DFT results

| Compound | Symmetry | System | Theory | Distance between the B-As neighbours that the load stretches most (at 0% tensile strain) [Å] | Distance between the B-As neighbours that the load stretches most (at 1% tensile strain) [Å] | Distance between the B-As neighbours that the load stretches most (at 2.5% tensile strain) [Å] | Distance between the B-As neighbours that the load stretches most (at 5% tensile strain) [Å] | Distance between the B-As neighbours that the load stretches most (at 7.5% tensile strain) [Å] | Distance between the B-As neighbours that the load stretches most (at 10% tensile strain) [Å] |
|---|---|---|---|---|---|---|---|---|---|
| BAs | F-43m | under [110] uniaxial tensile stress | r²SCAN | 2.072 | 2.082 | 2.098 | 2.125 | 2.154 | 2.183 |